Computed values

Compound & Case & Method & Remark & Activation energy E$_{a}$ (reference: reactants adsorbed separately) [eV] \\
\hline
the reaction SiCH3* + H* → CH4* + Si* on Si-terminated Mo5Si3(110) & - & rev-vdW-DF2 & this method missed its lab check; a lower path, on which other bonds change too, may exist & 2.63 \\
reaction Ru(cymene)(chd)* + O* → Ru(cyclo[C(CH(CH2)(CH3))CHCHC(CH3)CHCH])(chd)* + OH* on Ru(10-15) precovered with 5.9 O per nm² & 1.69 nm² cell, chd: 1,3-cyclohexadiene, cymene: p-cymene & rev-vdW-DF2 & this method missed its lab check on clean surfaces' barriers; the layer rearranges into a higher form than its reference, and a lower one may exist; an adsorbate's ring lies on the surface, and has nearly left its metal; an adsorbed state may be short-lived; it may split as it lands; the barrier may be far too high, as the path may not begin at the reactant's lowest pose; the search may have missed a lower arrangement of the layer & 1.73 \\
elementary step MoI$_{2}$(ads) + H(ads) → MoI(ads) + HI(ads) on tetragonal MoSi$_{2}$(110) (Mo/Si termination) & - & rev-vdW-DF2 & this method missed its lab check; a lower path, on which other bonds change too, may exist & 1.99 \\
reaction Mo(CH2CHCH2)Cp(CO)2* + O* → Mo(cyclo[CCHCHCHCH])(CH2CHCH2)(CO)2* + OH* on Mo(321) precovered with 10.8 O per nm² & A = 1.67 nm² & r²SCAN+rVV10//rev-vdW-DF2 & the same calculation in rev-vdW-DF2 missed its lab check on clean surfaces' barriers; an adsorbed state may be short-lived; it may split as it lands & 1.86 \\
reaction ZrCp2Cl2* + AlCl2* → ZrCp2Cl* + AlCl3* on Al-terminated D023-ZrAl3(110) & - & optB88-vdW//rev-vdW-DF2 & the same calculation in rev-vdW-DF2 missed its lab check; a lower minimum lies just before the saddle; the top lies below the separated reactants or products & -0.25 \\
reaction Pt(CH3)3(Cp)* + H* → Pt(CH3)3* + CpH* on Pt(111) & - & r²SCAN+rVV10//rev-vdW-DF2 & the same calculation in rev-vdW-DF2 missed its lab check; only an estimate, as no saddle converged & 0.70 \\
reaction H2O* + O* → 2 OH* on Si-terminated NbSi2(10-12) precovered with 13.7 O per nm² & A = 1.53 nm² & rev-vdW-DF2 & this method missed its lab check on clean surfaces' barriers; the surface itself rearranges; the layer rearranges into a lower form than its reference; the layer rearranges into a higher form than its reference, and a lower one may exist; the layer has a lower arrangement that the search missed; may include a further rebuilding of the surface; the barrier may be too low, as DFT didn't follow the whole path & 0.04 \\
the reaction TiI4* + SiI3* → TiI3* + SiI4* on Si/Ti-terminated C54-TiSi2(131) (axes a < b < c) & - & r²SCAN+rVV10//rev-vdW-DF2 & the same calculation in rev-vdW-DF2 missed its lab check; only an estimate, as no saddle converged; a reactant or product has no intact minimum & 1.25 \\
reaction Cu(hfac)(cod)* + O* → Cu(cyclo[CH2CH2CHCHCH2CHCHCH])(hfac)* + OH* on Cu(111) & cod: 1,5-cyclooctadiene, hfac: hexafluoroacetylacetonate & r²SCAN+rVV10//rev-vdW-DF2 & the same calculation in rev-vdW-DF2 missed its lab check; a lower minimum lies just before the saddle & 0.50 \\
reaction NiCl2* + SiH3* → NiCl* + SiH3Cl* on Ni/Si-terminated NiSi(010) (axes b < a < c) & - & rev-vdW-DF2 & this method missed its lab check; a pose with a barely broken bond is lower & 0.38 \\
c-[CCHCHCHCH]* + O* → c-[CCCHCHCH]* + OH* on Rh(100) & - & RPBE//rev-vdW-DF2 & - & 1.17 \\
reaction SiCl* + H* → HCl* + Si* on Si-terminated tetragonal WSi2(112) precovered with 14.5 O per nm² & A = 1.24 nm² & rev-vdW-DF2 & this method missed its lab check on clean surfaces' barriers; the surface itself rearranges; the layer rearranges into a higher form than its reference, and a lower one may exist; the layer rearranges into a lower form than its reference; the layer has a lower arrangement that the search missed; the barrier may be too high, as the path starts above the reactants' lowest state; may include a further rebuilding of the surface & 2.51 \\